| crystal | case | method | remark | atoms-in-molecules (AIM) charge on Hf in the ground state [e] | q_Bader(Hf) with the core hole (hole charge included) [e] |
|---|---|---|---|---|---|
| (-111)-oriented monoclinic HfO2 after surface hydroxylation (2.3 × 10¹⁴ terminal and 2.3 × 10¹⁴ bridging OH groups/cm²) | surface Hf atom (bonded to 7 O; 1.6 Å below the adsorbate-free surface's top heavy atom) beside intact adsorbed SiH2(NMe2)2, coverage 0.76 per nm² | r²SCAN on r²SCAN+rVV10 geometries | a bond of the surface opens | 2.68 | 2.83 |